crystal, space group, case, functional, result
strontium gallate, "P21/c, #14", "H interstitial, in the growth that favours it most", r²SCAN with HSE06 band edges, ΔEf(q = +1) with the Fermi energy at the VBM -2.19 eV; ΔEf(q = -1) with the Fermi energy at the VBM 5.48 eV
LiNb0.875Ta0.125O3, "R3c, #161", random solid solution, r²SCAN, "mixing energy per atom (ΔE_mix) 0.5 meV/atom; regular solution parameter Ω 0.025 eV per shared site; ρ 4.99 g/cm^3; deviation from Vegard's law, (V − V_Vegard)/V_Vegard 0.0 %"